Simulation summary

bare Co(0001) slab, reaction C2H3O2* → CH3* + CO2 at a full inhibitor layer of acetic acid (bound by AcOH → C2H3O2* + ½ H2; 6.8 per nm²), 1.47 nm² cell / transition-state theory on r2SCAN+rVV10 (remark: this method missed its lab check on layers' densities and losses; other bonds change too; with estimated vibrations) / Arrhenius activation energy of the forward reaction (250 °C) 2.32 eV / log10 of the prefactor of the forward reaction in s⁻¹ (250 °C) 13.2 / log10 of the rate constant of the forward reaction in s⁻¹ (250 °C) -9.1 / log10 of the reverse rate constant in s⁻¹ (250 °C) 4.1
amorphous Ta2O5 with 4.7 OH per nm², reaction AcOH* → AcOH at a full inhibitor layer of acetic acid (bound by AcOH + OH* → C2H3O2* + H2O; 3.9 per nm²), 1.27 nm² cell / transition-state theory on ωB97M-V//r2SCAN+rVV10 (remark: r2SCAN+rVV10 missed its lab check on layers' densities and losses; an unconfirmed saddle; one patch of a glass that a learned potential made; the saddle may be that of another motion; the slab has a lower form; with estimated vibrations) / Arrhenius activation energy of the forward reaction (250 °C) 1.05 eV / log10 of the rate constant of the forward reaction in s⁻¹ (250 °C) 3.3 / log10 of the reverse rate constant in s⁻¹ (250 °C) 4.5
non-crystalline Si3N4 with 4.3 surface NH2 and 4.3 surface NH per square nanometer, reaction C3H8Cl2NSi* + H* → C3H9Cl2NSi at a full inhibitor layer of trichloro(propyl)silane (bound by Si(nPr)Cl3 + H* → SiC3H7Cl2* + HCl; 2.6 per nm²), 1.16 nm² cell / transition-state theory on r2SCAN+rVV10 (remark: this method missed its lab check on layers' densities and losses; its edge-sharing tetrahedra may be unusually reactive; one patch of a glass that a learned potential made; the slab has a lower form) / Arrhenius activation energy of the forward reaction (250 °C) 2.75 eV / log10 of the prefactor of the forward reaction in s⁻¹ (250 °C) 13.5 / log10 of the rate constant of the forward reaction in s⁻¹ (250 °C) -13.1
amorphous Al2O3 with 7.2 OH/nm², reaction C4H7O2* + H* → nPrCOOH at a full inhibitor layer of butanoic acid (bound by nPrCOOH + OH* → C4H7O2* + H2O; 4.5 per nm²), 1.11 nm² cell / transition-state theory on rev-vdW-DF2//r2SCAN+rVV10 (remark: r2SCAN+rVV10 missed its lab check on layers' densities and losses; one patch of a glass that a learned potential made; the slab has a lower form) / Arrhenius activation energy of the forward reaction (250 °C) 1.19 eV / log10 of the rate constant of the forward reaction in s⁻¹ (250 °C) 1.8 / log10 of the reverse rate constant in s⁻¹ (250 °C) 10.5
amorphous HfO2 with 6.7 OH/nm², reaction C2H5O* + H* → EtOH at a full inhibitor layer of ethanol (bound by EtOH + OH* → C2H5O* + H2O; 5.9 per nm²), 1.19 nm² cell / transition-state theory on HSE06-D3(BJ)//r2SCAN+rVV10 (remark: r2SCAN+rVV10 missed its lab check on layers' densities and losses; one patch of a glass that a learned potential made) / Arrhenius activation energy of the forward reaction (250 °C) 0.49 eV / log10 of the rate constant of the forward reaction in s⁻¹ (250 °C) 8.9 / log10 of the reverse rate constant in s⁻¹ (250 °C) 10.5 / Arrhenius activation energy of desorption of the gaseous product (250 °C) 0.75 eV / log10 of the rate constant of desorption of the gaseous product in s⁻¹ (250 °C) 10.1
bare Ru(0001) slab, reaction C6H13S* → C6H13* + S* at a full inhibitor layer of hexanethiol (bound by HexSH → C6H13S* + ½ H2; 5.7 per nm²), 1.57 nm² cell / transition-state theory on r2SCAN+rVV10 (remark: this method missed its lab check on layers' densities and losses) / Arrhenius activation energy of the forward reaction (250 °C) 0.76 eV / log10 of the prefactor of the forward reaction in s⁻¹ (250 °C) 13.2 / log10 of the rate constant of the forward reaction in s⁻¹ (250 °C) 5.9 / log10 of the forward rate per site in s⁻¹, ignoring the reverse reaction (250 °C) 5.9
bare Mo(110) slab, reaction C4H10O3P* → C4H10O2P* + O* at a full inhibitor layer of butylphosphonic acid (bound by BuPO3H2 → PC4H10O3* + ½ H2; 5.9 per nm²), 1.54 nm² cell / transition-state theory on r2SCAN+rVV10 (remark: this method missed its lab check on layers' densities and losses; a structure isn't fully relaxed; other bonds change too) / Arrhenius activation energy of the forward reaction (250 °C) 1.77 eV / log10 of the prefactor of the forward reaction in s⁻¹ (250 °C) 13.4 / log10 of the rate constant of the forward reaction in s⁻¹ (250 °C) -3.7 / log10 of the forward rate per site in s⁻¹, ignoring the reverse reaction (250 °C) -3.7
dried amorphous SiO2, with strained, exposed Si and 1.4 free OH per nm², reaction C4H9S* → C4H8 + SH* at a full inhibitor layer of butanethiol (bound by BuSH → C4H9S* + H*; 0.7 per nm²), 1.45 nm² cell / transition-state theory on ωB97M-V//r2SCAN+rVV10 (remark: r2SCAN+rVV10 missed its lab check on layers' densities and losses; one patch of a glass that a learned potential made; the slab has a lower form) / Arrhenius activation energy of the forward reaction (250 °C) 2.48 eV / log10 of the rate constant of the forward reaction in s⁻¹ (250 °C) -9.5 / log10 of the reverse rate constant in s⁻¹ (250 °C) -4.1 / log10 of the rate constant of desorption of the gaseous product in s⁻¹ (250 °C) 12.9
bare (001) face of TiSi2 in the C54 structure (Strukturbericht notation), reaction C5H13O2Si* → C3H7* + C2H6O2Si* at a full inhibitor layer of trimethoxy(propyl)silane (bound by Si(nPr)(OMe)3 → SiC5H13O2* + CH3O*; 1.3 per nm²), 1.57 nm² cell / transition-state theory on optB88-vdW//r2SCAN+rVV10 (remark: r2SCAN+rVV10 missed its lab check on layers' densities and losses; the slab has a lower form) / Arrhenius activation energy of the forward reaction (250 °C) 1.86 eV / log10 of the rate constant of the forward reaction in s⁻¹ (250 °C) -4.7 / log10 of the forward rate per site in s⁻¹, ignoring the reverse reaction (250 °C) -4.7